DFT results

According to HSE, As on Ga's site next to Be on Ga's site in zinc-blende GaAs (space group F-43m) (charge 0, spin 1/2, about Cs symmetry) has a net unpaired spin on all arsenic atoms combined of 0.85 electrons, a net unpaired spin on all beryllium atoms combined of 0.01 electrons and a net unpaired spin on all gallium atoms combined of 0.14 electrons.